Computed values

CoNiB2 in Pmn21, -0.5% uniaxial strain along [100] by DFT (PBE) => largest Co–ligand distance in the first coordination shell 2.140 Å, average strain perpendicular to the loading direction 0.166 %
Na2ZnBr4 in No. 62, (001) in-plane biaxial strain of -2.25% by DFT (PBEsol) => ΔE vs. the undeformed cell 2.342 meV atom⁻¹, mean in-plane normal stress in the tension-positive convention -0.518 GPa